Calculated properties

an N dangling bond (backed by two Si) near the interface of Si3N4 on the polar faces of Al0.25Ga0.75N, 2.4 Å into the amorphous Si3N4 from interface 2, the N face, (000-1), of Al0.25Ga0.75N against Si3N4, total charge 0, reaction: N-H + H′2 → N-H′ + HH′ | r²SCAN (remark: one path at one site in one model; an end point may not be fully relaxed; more than one step, with one saddle converged; the path dips below its end; only H's modes are counted; not checked against measurements) | change in forward barrier height due to zero-point energy, for hydrogen -0.025 eV | zero-point energy correction to the forward activation energy, with deuterium -0.018 eV | change in reverse barrier height due to zero-point energy, H case -0.025 eV | zero-point vibrational energy correction to the reverse activation barrier, deuterium isotope -0.018 eV | zero-point vibrational energy (ZPVE) correction to the energy of reaction, with H 0.000 eV | zero-point vibrational energy (ZPVE) correction to the energy of reaction, deuterium case 0.000 eV
non-crystalline In-Ga oxide of metal composition In:Ga = 1:1, Ga atom (with a share of the trapped electrons; neighbours O at 1.89, 1.91 and 1.93 Å; nearest metal Ga at 2.58 Å; 1.56 Å from the defect) at an O vacancy holding one H (charge -1; as H on metal; the missing O was bonded to 1 In and 2 Ga; nearest metals Ga at 1.6 Å, Ga at 1.6 Å, In at 2.3 Å, In at 3.4 Å and Ga at 3.6 Å) | LAK ΔSCF on r2SCAN geometries (remark: not checked against measurements; a learned potential made the glass; metals trap two of the electrons, and in HSE06 such forms are almost never as stable as charge +1; without the cell's charged background, about 0.2 eV higher per unit of positive charge) | Ga 2p core-level shift (CLS) from the mean Ga binding energy in the pristine film -0.28 eV
(0001)-cut slab of B4 (wurtzite, P63mc) GaN with 6 cationic layers and vacuum on both sides, 2×2 supercell, 2 OH⁻ adsorbed on the positive surface and as many H⁺ on the negative surface per 35 Å² cell | r2SCAN on r2SCAN+rVV10 geometries (remark: not checked against measurements; unsure, as the film's gap is nearly or fully closed in r2SCAN+rVV10; includes the effect of the field from its faces' net charge) | surface excess energy per unit area relative to the parent crystal and gaseous H<sub>2</sub>O at 0 K, averaged over both sides 1.050 J/m2 | ΔE vs. bulk WZ (P63mc) + free H<sub>2</sub>O at 0 K 191.8 meV per cation | ΔE per surface charge pair added by H<sub>2</sub>O uptake, vs. the bare slab (negative if favorable) -4.927 eV
reaction Si<sub>2</sub>H<sub>6</sub>* → SiH<sub>3</sub>SiH<sub>2</sub>* + H* on Si-terminated IrSi(011) (axes b < a < c) precovered with 5.1 F per nm², A = 1.57 nm² | harmonic transition-state theory on rev-vdW-DF2 (remark: this method missed its lab check on clean surfaces' barriers; an adsorbed state may be short-lived; it may split as it lands) | log10(k<sub>f</sub>/s⁻¹) at 200 °C 11.3 | log10(k<sub>f</sub>/s⁻¹) at 300 °C 11.5 | log10(k<sub>f</sub>/s⁻¹) at 400 °C 11.6
cubic PtAl<sub>2</sub> (Fm-3m, cubic), vacancy-mediated Rh diffusion, on the Al sublattice, in a pair with one Al vacancy | PBEsol on r2SCAN geometries (remark: the same calculation in r2SCAN missed its lab check) | activation energy of diffusion at a fixed vacancy concentration 1.13 eV
GaN (P63mc) at a doping level of 1.2×10²¹ cm⁻³ (2.78% substitution of N by F), neutral-dopant supercell, cell held at the pristine r2SCAN lattice, mirror-only site symmetry, spin-orbit coupling omitted | HSE06 on r2SCAN geometries (remark: not checked against measurements) | computed host E<sub>g</sub> without dopants 3.199 eV
oxidative attack of aqueous HO<sub>2</sub>⁻ on the Si–Ge bond of the Si(OH)<sub>3</sub>–Ge(GeH<sub>3</sub>)<sub>3</sub> cluster model of SiGe, 3 extra explicit H2O, [etchant] = 1 M, multistep oxidation pathway | ωB97M-V/C-PCM//B3LYP-D4 (remark: this method missed its lab check; a structure keeps a stray imaginary mode; ωB97M-V's barriers for Ge and SiGe are far above those from measured etch rates) | activation free energy at 25 °C (largest rise from the reactants or any earlier minimum) 33.6 kJ/mol | log10 of the Eyring rate constant per bond (s⁻¹) at 25 °C and 1 M etchant 6.9
Si<sub>2</sub>H<sub>6</sub> on the Co/Si-terminated (100) surface of CoSi at an initial PF<sub>3</sub> coverage of 4.3 nm⁻², A = 1.17 nm² | RPBE//rev-vdW-DF2 (remark: the same calculation in rev-vdW-DF2 missed its lab check on clean surfaces; an adsorbed state may be short-lived; it may split as it lands) | shift in adsorption energy vs. the clean surface (positive if weaker) 1.37 eV
H diffusion along the Σ5(310)[001] symmetric tilt GB in bcc Mo | RPBE (remark: the same calculation in r2SCAN missed its lab check) | energy penalty for substitutional occupancy by H relative to its most stable state there 1.68 eV | relative energy of interstitial H, referenced to the most stable H state there 0.00 eV
amorphous HfSiO4, reaction Si-O + HBr → Si-Br + H-O of one molecule with one Si-O bond, at one 1.62 Å bond picked as typical, with the attacked Si bonded to 4 O, and the leaving O to 2 Si at an angle of 138° to the bond | r2SCAN+rVV10 (remark: not checked against measurements; a learned potential made the glass; the search is unsure in glasses with a metal) | relative energy ΔE of the reactant complex (free gas + empty glass = 0) 0.18 eV
corundum (Al<sub>2</sub>O<sub>3</sub>), H<sub>i</sub>–Zn<sub>Al</sub>, μ<sub>tot</sub>(q = +1) = 1 μB, μ<sub>tot</sub>(q = 0) = 0 μB | r²SCAN (remark: from an extrapolated curve; such values missed their lab check) | E(q = +1, R<sub>eq</sub> of q = 0) − E(q = +1, R<sub>eq</sub> of q = +1) 0.66 eV | Huang–Rhys factor for lattice relaxation after the charge-state change 0 → +1, evaluated in charge state +1 11
W (Im-3m), ordered alloy with Y on 1 of 16 W sites, neutral W15Y cell of symmetry Pm-3m | r²SCAN (remark: good to about 1 Å³) | solute-induced change in volume ΔV per atom of yttrium, referenced to the pure matrix 6.6 Å^3
monoclinic HfO<sub>2</sub>, Sn<sub>Hf</sub>–Nb<sub>Hf</sub>, charge 0, spin 1/2, about C1 symmetry, nucleus: O with 1 Nb at 1.98 Å, 1 Hf at 2.09 Å and 1 Sn at 2.12 Å, 1.98 Å from the atom with the most spin | DD-PBE0 on HSE06 geometries (remark: the sign means little, as η is near 1) | ¹⁷O quadrupole coupling constant -1.41 MHz
h-BN (P63/mmc), Be on B's site next to a vacancy of N, at the measured lattice, charge 0, atom: Be with 2 N at 1.56 Å, part of the defect | r2SCAN ΔSCF (remark: such values missed their lab check, which had only other elements) | Be 1s core-level binding energy shift relative to substitutional Be on the B site in charge state -1 2.80 eV
gas-phase dissociative ionization e⁻ + Cu(NEt2) → Cu⁺ + NEt2 + 2 e⁻ | CCSD(T)//ωB97X-D3(BJ) (remark: not checked against measurements) | 0 K thermochemical threshold energy 9.99 eV
amorphous In-Ga-Zn-O (In:Ga:Zn = 10:1:1), O atom (bonded to 2 In and 1 Ga; to 3 In and 1 Ga without the defect; 2.37 Å from the defect) at an O vacancy (charge +2; the missing O was bonded to 2 In and 1 Ga; nearest metals Ga at 2.1 Å, In at 2.4 Å, In at 2.4 Å, Zn at 2.9 Å and In at 3.5 Å) | r²SCAN (remark: not checked against measurements; a learned potential made the glass; without the cell's charged background, about 0.2 eV higher per unit of positive charge; with the core hole its sign may differ) | initial-state O 1s core-level binding energy shift relative to the O average in the defect-free film 0.26 eV | O 1s binding energy shift in the initial-state approximation, relative to the same atom without the defect 0.43 eV
orthorhombic RhSi (Pnma, orthorhombic), Ir<sub>Si</sub>, rich limits from the elemental reference phases or the onset of spontaneous vacancy formation, neglecting secondary compound phases | optB86b-vdW on r2SCAN geometries (remark: not checked against measurements; may not be converged with the cell's size) | solution energy of Ir under Rh-rich conditions, relative to bulk Ir 2.01 eV | solution energy of Ir under Si-rich conditions, relative to bulk Ir 3.58 eV
wurtzite AlN (P6<sub>3</sub>mc, hexagonal), Na<sub>Al</sub>, total magnetic moment 2 μB for q = 0 and 1 μB for q = -1, metastable configuration at q = -1 | HISS (remark: such values missed their lab check) | E(q = 0, R<sub>eq</sub> of q = -1) − E(q = 0, R<sub>eq</sub> of q = 0) 0.86 eV | Huang–Rhys factor for lattice relaxation after the charge-state change -1 → 0, evaluated in charge state 0 13 | energy of the effective phonon mode at charge 0, 1D configuration coordinate for the 0/-1 transition 59 meV | E(q = -1, R<sub>eq</sub> of q = 0) − E(q = -1, R<sub>eq</sub> of q = -1) 0.91 eV | Huang–Rhys factor for lattice relaxation after the charge-state change 0 → -1, evaluated in charge state -1 13 | energy of the effective phonon mode at charge -1, 1D configuration coordinate for the 0/-1 transition 63 meV
cubic SrTiO<sub>3</sub> (Pm-3m) with Sb/(Sb+Ti) = 12.5% (2.1×10²¹ cm⁻³), periodically repeated neutral dopants, lattice constants fixed at the undoped r2SCAN values, no SOC | HSE06 on r2SCAN geometries (remark: not checked against measurements; forms that distort the whole host were lower) | number of free electrons per dopant atom 1
reaction 2 MoOCl4(g) + 9/2 H2(g) + NH3(g) → Mo2N(s) + 8 HCl(g) + 2 H2O(g) | optB88-vdW//rev-vdW-DF2 (remark: this method missed its lab check, putting depositions too far uphill) | reaction energy (electronic) 1.95 eV | reaction free energy at 200 °C with each gas at 1 bar 0.17 eV | reaction free energy at 300 °C with each gas at 1 bar -0.21 eV | reaction free energy at 400 °C with each gas at 1 bar -0.58 eV
regular silicon-silicon bond with extra fluorine close to the interface between SiO<sub>2</sub> and Si(001) (model 2), distance from interface 1 into the Si: 1.9 Å | TASK (remark: one site in one model; the passivant doesn't stay bonded at the defect; the defect moves or rebonds away from this site; its rebonding leaves an atom further out short of a bond; the same calculation in HSE06 missed its lab check) | (+1/-1) charge transition level above the Si VBM 0.66 eV
wurtzite ZnO, Si<sub>Zn</sub>–Li<sub>Zn</sub>, charge +1, Cs symmetry, atom: the defect's Si, with 4 O as neighbours | r²SCAN (remark: further local modes may be missing) | on-site force constant along the stiffest axis (all other atoms fixed) 41.9 eV/Å² | intermediate principal value of the onsite force-constant tensor Φ<sub>ii</sub> (all other atoms clamped) 38.0 eV/Å² | lowest eigenvalue of the single-atom Hessian (all other atoms frozen) 37.9 eV/Å²
ordered Hf<sub>0.5</sub>Zr<sub>0.5</sub>O<sub>2</sub> (Pc, monoclinic), Sc<sub>Hf</sub>–Ga<sub>Hf</sub>, polar orthorhombic phase, Hf and Zr in alternate (001) planes, charge -1, spin 1/2, about C1 symmetry, nucleus: Hf with 7 O at 2.03 to 2.31 Å, 4.7 Å from the atom with the most spin | PBEsol on HSE06 geometries (remark: this charge is never the stable one) | integrated spin magnetization in the atom's Voronoi volume 0.001 electrons
cubic TiN (Fm-3m, cubic), open step along [11-2] on the N-terminated (111) surface, most stable PBEsol step-edge termination at mid-range chemical potentials (least coordinated atom: N, CN 3), N-deficient by 1 per step repeat unit referenced to crystal plus terraces, without reconstruction, 1 layer high, derived from the (243) vicinal face with 8.9 Å terraces, atom considered: N with CN 5 at cutoff radius 2.53 Å | GGA-PBEsol | outward displacement from the bulk position normal to the vicinal surface -0.09 Å | mean bond-length relaxation (d − d<sub>bulk</sub>)/d<sub>bulk</sub> -1.9 %